DFT results

Hf6NbZr (#38); DFT-r2SCAN; formation energy 0.08 eV per atom
Mn3Fe2Sn(PO4)6 (P1); r2SCAN+U; formation energy -2.23 eV per atom
IrLa6Te5 (#12); r2SCAN+rVV10; formation energy -1.69 eV per atom
Cu2Na2O6Po (#12); r2SCAN+U; formation energy -1.17 eV per atom
Co4NbSc3 (#139); DFT-r2SCAN; formation energy -0.28 eV per atom
HoRh2Si2 (#139); DFT-r2SCAN; formation energy -1.20 eV per atom
BaGeO3 (P-1); DFT-r2SCAN; formation energy -2.45 eV per atom
Rb8Au2HgO (P-1); DFT-r2SCAN; formation energy -0.38 eV per atom